Computed values

Calculations on AlH2(Me-amd) adsorbed on Al/Ni-terminated NiAl(110) (Me-amd: N,N'-dimethylacetamidinate) with rev-vdW-DF2 (remark: this method missed its lab check) yield a surface binding energy of the adsorbate, Eb (negative if bound) of -2.15 eV and a ΔE_form (ref. Al(s), CH4(g), NH3(g), H2(g)) of 1.95 eV.

Calculations on the tin–mercury neutral-atom pair in isolation (head-on impact, CM-frame energies, lowest electronic state obtained) with scalar-relativistic Hartree-Fock (remark: not checked against measurements) yield a classical turning point at 1 eV of 2.381 Å, a classical turning point at 3 eV of 2.136 Å, a classical turning point at 10 eV of 1.847 Å, a classical turning point at 30 eV of 1.579 Å, a classical turning point at 100 eV of 1.292 Å and a classical turning point at 300 eV of 1.031 Å.

With rev-vdW-DF2, we obtain for the reaction CH3CH2C(O)CHCHCHCHCH* → CH3CH2C(O)CHCHCCHCH* + H* on Mo(110) a d(C–H) at the transition state for the bond being cleaved of 1.62 Å, a ν‡ (magnitude of the imaginary frequency, fixed slab) of 957 cm-1, a q_Bader(ads) at the TS of -2.32 e and a ZPE correction to the forward barrier of -0.14 eV.

With DLPNO-CCSD(T)/CBS//B3LYP-D4 plus ωB97M-V/SMD solvation with no outer waters, we obtain for the aqueous equilibrium [Cu(H2O)4]⁺ + SO4²⁻ ⇌ [Cu(SO4)(H2O)3]⁻ + H2O (ligand, in any protonation state: sulfate) (remark: the same calculation in ωB97M-V/SMD missed its lab check; the method's mean absolute error on like measurements is 9.5 log units) a base-10 logarithm of the binding constant K at 25 °C of 7.5.

Calculations on the loss of one Br atom from adsorbed Ti(NH)Br4 to the N/Ti-terminated TiN(100) surface, leaving Ti(NH)Br3* and Br* with harmonic transition-state theory on RPBE//rev-vdW-DF2 yield a log10 kf(200 °C) in s⁻¹ of 9.1, a log10 kf(300 °C) in s⁻¹ of 9.7, a log10 kf(400 °C) in s⁻¹ of 10.1 and a log10 of the reverse rate constant in s⁻¹ at 300 °C, per site at unit coverages of 2.0.

With PBE0-D3(BJ)//ωB97X-D3(BJ), we obtain for the appearance of Cl⁺ from gaseous BCl2(AsH3) under electron impact (co-products: BCl(AsH3) + 2 e⁻) (remark: not checked against measurements; a ligand is only loosely held, with no true bond) a thermodynamic threshold energy at 0 K of 17.21 eV.

Calculations on a Mg interstitial in 2H-WS2 (space group P63/mmc, No. 194) with r²SCAN+rVV10 with HSE06 band edges (remark: a lower state may be missing; a charge may not be stable) yield a (+/2+) double donor level above the valence band of 1.24 eV and a (+/2+) double donor level below the conduction band of 0.34 eV.

With r²SCAN-D4//ωB97X-D3(BJ), we obtain for the gas-phase dissociative ionization e⁻ + MnMe(CO) → Mn(CO)⁺ + CH3 + 2 e⁻ (remark: not checked against measurements; a structure keeps a stray imaginary mode) a thermodynamic threshold energy at 0 K of 9.23 eV.

With DFT-r2SCAN, we obtain for Si on Ga's site near the interface of Si3N4 on the polar faces of GaN (5.9 Å inside GaN from its Ga-polar (0001) interface with Si3N4 (interface 1), bonded to 4 N) (remark: one site in one model; shallow levels aren't counted) an equilibrium defect charge state across the full band gap of GaN of 1 e.

With harmonic transition-state theory on rev-vdW-DF2, we obtain for CH3CH(CH2)CH3 transfer from Al(CH3CH(CH2)CH3)3Cl* to RhCl2* forming Al(CH3CH(CH2)CH3)2Cl* and Rh(CH3CH(CH2)CH3)Cl2* on Al/Rh-terminated RhAl(110) (remark: this method missed its lab check on barriers; an adsorbate has partly split; a much lower path may exist; further bonds break past the saddle) a log10 of the reverse rate constant in s⁻¹ at 300 °C, per site at unit coverages of -5.1.

With DD-RSH-CAM, we obtain for Gd on Ti's site in anatase TiO2 (space group I41/amd) (remark: this method missed its lab check on levels) an emission bandwidth at room temperature for electron capture by a center of charge 0 of 0.80 eV.

Calculations on ZrO2:(Ca,W) in the polar Pca2₁ phase, on 6.25% and 6.25% of cation sites respectively (fully relaxed, single Zr28Ca2W2O64 SQS) with r²SCAN+rVV10 (remark: not checked against measurements) yield an average ion-clamped dielectric constant ε∞ of 5.10.